Simulation summary

optB88-vdW//rev-vdW-DF2 predicts that the reaction Rh(cod)(Cp)* → Rh(cod)* + (Cp)* on Rh(211) (cod: 1,5-cyclooctadiene) (remark: the same calculation in rev-vdW-DF2 missed its lab check) has an Ea from the adsorbed reactant of 0.18 eV and an ETS − E(gas-phase reactant) of -2.89 eV.
RPBE//rev-vdW-DF2 gives the reaction RuO(cymene)* → RuO* + cymene* on Ru(10-15) (cymene: p-cymene) (remark: a bond is so stretched that an adsorbate may be little more than its pieces; the path may not begin at the reactant's pose) an Ea from the adsorbed reactant of 0.20 eV.
r²SCAN+rVV10//rev-vdW-DF2 predicts that the reaction Mo(acac)* → Mo* + acac* on Mo(111) (acac: acetylacetonate) (remark: the same calculation in rev-vdW-DF2 missed its lab check; the barrier may be too low, as DFT didn't follow the whole path; an earlier saddle may be higher; the saddle is mainly another motion than the bond's breaking) has an Ea from the adsorbed reactant of 0.96 eV.